Computed values

revTPSS run on RbAg3Mg4Sb4 (space group I4mm) (remark: doubtful: it includes the strain energy of another functional's geometry) finished: mixing enthalpy with respect to P4/nmm RbMgSb and P4/nmm AgMgSb = 77.02 meV/atom